Simulation summary

Task: estimate the PBEsol result for a (110)-oriented surface of half-Heusler MnNiSb (6.2 Å thick layer).
Answer: magnetic moment 1.33 μB/atom

Q: What does PBEsol give for a (100) thin film of Hf3Si (approximately 11 Å thick, with Zr on the outermost Hf sites)?
A: The work function is 3.67 eV.

Task: estimate the r2SCAN result for a (110)-oriented surface of pyrite-type MgTe2 (9.9 Å thick layer).
Answer: mean distance to the nearest neighbour 2.810 Å, distance between the film's outermost nuclei 9.960 Å and shortest distance between two atoms 2.757 Å

Q: What does PBEsol give for Y2Ni2Sn in Immm?
A: The density of states within about 0.2 eV of the Fermi level is 0.739 states/eV per atom.

Q: What does HSE06 give for a (100)-oriented surface of Al5Ti in C2/m (11.7 Å thick layer) (remark: doubtful: it includes the strain energy of another functional's geometry)?
A: The surface energy is 1.07 J/m2.

Q: What does PET-OMat-S (machine-learned potential) give for the (110) surface of Ir5ZnAl4 in P4/mmm (8.4 Å film)?
A: The surface energy is 1.99 J/m2.

Task: estimate the r2SCAN result for a neutral Nb vacancy in TaNbC2 in R3m (28-atom cell).
Answer: mean outward shift of the defect site's first shell of neighbours 0.076 Å and largest shift of a host atom 0.309 Å

Task: estimate the SOGGA result for RbNaZnS2 in C2/c.
Answer: volume 24.8 Å³/atom